- cubic Fe4ReV (space group F-43m, cubic), (001) in-plane biaxial strain of +2%: vdW-DF2 magnetization M 0.86 μB/atom
- rhombohedral MnTeS2 (space group R-3m, rhombohedral), (0001) in-plane biaxial strain of -1%: r²SCAN magnetization M 1.06 μB/atom
- MgV2O4 (space group Cmcm), spins ferromagnetic: PBEsol magnetization M 0.46 μB/atom
- tetragonal Pt4Fe2MoCu (space group P4/mmm, tetragonal), (001) in-plane biaxial strain of +0.75%: vdW-DF-cx magnetization M 0.84 μB/atom